Calculated properties

(0001)-oriented α-Al₂O₃ with its surface hydroxylated to 15.3 bridging OH per nm², surface Al atom (bonded to 5 O; 1.3 Å below the adsorbate-free surface's top heavy atom) beside intact adsorbed SnBr4, areal coverage of 0.73 per square nanometer
functional: PBEsol ΔSCF on r2SCAN+rVV10 geometries
remark: its lab check passed, but had no case like this; its calibration, in a metal, may not carry over; a bond of the surface opens
aluminum 2p3/2 ionisation energy referred to the adsorbate-free surface's vacuum level after calibration against a single measured line: 77.76 eV